Calculated properties

Task: estimate the DFT-HSE06 result for InCs₂SbCl₆ (Fm3̄m, cubic).
Answer: calculated band gap 0.7 eV

Task: estimate the LDA, of the electrons alone, at long wavelengths result for rhombohedral TiBaO₃ (R3m, rhombohedral).
Answer: refraction index 2.498 and optical birefringence 0.062
As measured, TiBaO3 (P4mm) has a refractive index of 2.365 (at 546 nm) and a size of the birefringence of 0.07 (single crystal).

Task: estimate the DFT-r2SCAN result for ThGe₂ (Cmcm, orthorhombic).
Answer: ΔEf -0.6 eV atom⁻¹

Task: estimate the DFT-HSE06 result for TaBaO₂N (Pmc2₁, orthorhombic).
Answer: calculated smallest valence-to-conduction band separation at the same k-point 2.35 eV

Task: estimate the a calculation of effective masses (r2SCAN on HSE06+D3's structure, without spin-orbit coupling) result for SnS₂ (Pmmn, orthorhombic) (remark: or more).
Answer: highest hole effective mass in any crystal direction 50 m0

Q: What does DFT-r2SCAN give for AlPd₂Ca₂ (C2/c, monoclinic)?
A: The planar-surface αs is 34 %, the plasmonic quality factor −ε1/ε2 at 633 nm is 0.68, the spectral reflectance at 633 nm is 67 %, the visible light transmittance of a film 10 nm thick is 37 %, the reflectance difference between polarizations at 633 nm is 21 points and the principal plasma energy ratio ħω_p,mid/ħω_p,max is 0.56.

Q: What does DFT-r2SCAN give for GaYH₂ (Cmcm, orthorhombic)?
A: The atomic volume is 12 Å^3/atom.

Task: estimate the r2SCAN+rVV10 result for LiSbSBr2 (Cmcm).
Answer: net spin moment 0.0 μB/atom